First-principles data

We ran HSE06 on r2SCAN+rVV10 geometries on a free-standing (110) film of 8 cation layers cut from zinc blende (F-43m) GaN (indexed on a 4.5 × 4.5 × 4.5 Å cell, bare) (remark: not checked against measurements; the k-mesh can miss a band edge) and found that its bulk-referenced electron affinity (average of the two surfaces) is 3.57 eV.
We ran r2SCAN+rVV10 on a free-standing (-111) film of 5 cation layers cut from monoclinic (P21/c) ZrO2 (with 1 H2O taken up on each face per 44 Å² cell) (remark: not checked against measurements; sensitive to the arrangement of H; the k-mesh can miss a band edge) and found that its bulk-referenced electron affinity (average of the two surfaces) is 2.34 eV.